DFT results

| Crystal | System | Theory | Energy relative to the unstrained structure [meV atom⁻¹] | Average in-plane stress (tensile positive) [GPa] |
|---|---|---|---|---|
| hcp Ag | (11-20) plane strained biaxially by +1.5%, remaining dimensions unchanged | SevenNet-0 (machine-learned potential) | 4.710 | 2.663 |